wurtzite AlN co-doped with In (12.5% of cation sites) and Gd (12.5% of cation sites), zero stress, single Al$_{36}$In$_{6}$Gd$_{6}$N$_{48}$ SQS, lowest-energy unconstrained switching path found, 48 f.u. reversed by DFT (LDA) (remark: not checked against measurements) => switching barrier 79.0 meV per formula unit